Crystal, Symmetry, System, Functional, Result
CuHg2GaTe4, #121, -, r2SCAN+rVV10, D_calc 7.08 g/cm^3; ΔE vs. competing phases 13 meV per atom; cohesive energy per atom 2.56 eV atom⁻¹
Fe2Co3Si, #65, -, r²SCAN, highest magnetic moment on any atom 3.11 Bohr magnetons; magnetization 1.87 T; modulus of the electron spin polarization P(EF) 1 %; energetic preference for ferromagnetism over the lowest-lying alternative ordering 165 meV per magnetic atom
SrCoRuO5, P21/c, -, r²SCAN, B0 117 GPa
BiScSe3, #62, -, r2SCAN+rVV10, E_f -1.19 eV atom⁻¹
V5SiC2, #140, gold dissolved at low concentration, r²SCAN, solution energy of Au relative to its pure element 1.36 eV; solution enthalpy ΔH_sol of Au at the solid solubility limit 1.49 eV; misfit volume of Au 7.1 Å3
LaAc4Pt4, C2/m, (001) surface, r²SCAN, work function Φ 2.61 eV
LuWO4, #13, -, r2SCANh, computed direct gap Eg^dir 1.43 eV; computed E_gap with SO coupling 1.28 eV; D_calc 10.01 g/cm^3; ΔE vs. competing phases 55 meV per atom
Zr3SiN2(10-10) slab, #194, -, r²SCAN, work function Φ 2.97 eV
Cr2B(211) slab, #140, nonmagnetic calculation, r²SCAN, surface energy 3.63 J/m^2
Sn5Se4, P21/c, compare: mixture, GGA-PBEsol, PBEsol equilibrium volume 27.63 A^3/atom; formation energy calculated with the PBEsol functional -0.295 eV atom⁻¹
MgB2C2, #58, -, "the study of doping limits (r2SCAN, against HSE06's band edges)", "upper limit of the Fermi level under n-type doping, measured down from the CBM 0.15 eV; E_pin(p-type) − E_VBM 0.11 eV; doping limit (lesser of n-type and p-type) 0.11 eV"
InN, F-43m, -, HSE, total magnetic moment per atom 0.00 μB/atom
olivine Er2ZnS4, -, -, r²SCAN, shear modulus G 32 GPa; elastic modulus (E) 84 GPa
L10 NiPt, -, -, r²SCAN, V/N 13.2 A^3/atom
Sn5Se7, #12, -, r2SCAN+rVV10, V/N 26.7 A^3/atom
Ni4AlGe3(010) slab, #8, nonmagnetic calculation, r²SCAN, surface energy 1.47 J/m^2
LaMnSbO6, #149, "ion: Cu, by: interstitial, directions: 1", "r2SCAN+U (on a learned potential's structures, which DFT didn't relax again where its forces were small, with any size correction from that potential's own relaxations)", migration energy Em of Cu_i along the easiest route 0.55 eV
Y2Co17, R-3m, (11-23) surface, r²SCAN, surface energy 2.16 J/m^2
Hf2AgCd, #99, -, r²SCAN, V/N 20.4 A^3/atom
V20BeSi4C7(101) slab, #35, -, r²SCAN, surface energy 3.07 J/m^2
Rb24Cd7SnI40, #119, -, the Bethe-Salpeter equation (on r2SCAN's bands), lowest singlet exciton binding energy from the Bethe–Salpeter equation 1.147 eV; singlet–triplet exchange splitting of the lowest exciton 819.7 meV
CaFe4Al8(110) slab, #139, -, r²SCAN, surface energy 1.74 J/m^2
BaMg6O(PO4)4, #166, -, r²SCAN, E_f -2.82 eV atom⁻¹
Ca2Rh3Zn(0001) slab, #166, -, r²SCAN, N2 adsorption energy ΔE_ads in the molecular state from r2SCAN -1.36 eV